Computed values

When Co(MeCp)2 adsorbed on bare Cu(111) (molecular adsorbate, areal density 1.14 nm⁻²) is calculated with r2SCAN+rVV10 (remark: this method missed its lab check), the adsorption energy (negative if bound) is -1.29 eV.

We ran HSE06 on r2SCAN+rVV10 geometries on a 4-layer stack of BN in Ab Ca Ab Ba stacking (stacking notation starts at the bottom, capitals mark anions) (remark: not checked against measurements) and found that its VBM energy at 0.95 of the way from Γ to K, with the vacuum level above the slab set to zero is -6.550 eV, its contribution of layer 1 from the bottom to the valence band maximum is 15 %, its contribution of layer 2 from the bottom to the valence band maximum is 74 %, its contribution of layer 3 from the bottom to the valence band maximum is 9 %, its contribution of layer 4 from the bottom to the valence band maximum is 2 % and its conduction band minimum at M relative to the top vacuum level is -0.961 eV.

We ran rev-vdW-DF2 on SiCl$_3$OCH$_3$(a) → CH$_3$O(a) + SiCl$_3$(a) at the Si-terminated NbSi$_2$(10$\bar{1}$2) surface (remark: this method missed its lab check; DFT didn't follow the whole path) and found that its activation energy (E$_a$) relative to the adsorbed reactant state is 0.43 eV and its apparent activation barrier, referenced to the gas-phase reactant is -0.08 eV.

When tetrakis(ethylmethylamido)hafnium adsorbed on a full inhibitor layer of (dimethylamino)trimethylsilane (bound by SiMe3(NMe2) + H* → SiC3H9* + C2H7N; 2.5 per nm²) on amorphous HfO$_2$ with 6.7 OH/nm² (surface cell area 1.19 nm², p = 10 Pa) is calculated with transition-state theory on HSE06-D3(BJ)//r2SCAN+rVV10 (remark: not checked against measurements; one patch of a glass that a learned potential made; with estimated vibrations), the log10 θ$_{eq}$ of the intact molecule at 250 °C, neglecting reactions is -7.1.